Within HISS, interstitial O near the interface of Al2O3 on As-terminated In0.5Ga0.5As(001) (3.1 Å into the In0.5Ga0.5As from interface 1, the upper As-terminated (001) face of In0.5Ga0.5As against Al2O3, bonded to 1 As + 1 Ga at charge 0, bonded to 1 Al + 1 Ga at charge -2) (remark: one site in one model; one charge is only metastable; not converged with the cell's size; its depth differs with its charge; the same calculation in HSE06 missed its lab check) is found to have a Fermi level position above the In₀.₅Ga₀.₅As VBM where the stable charge state changes between 0 and -1 of 0.92 eV.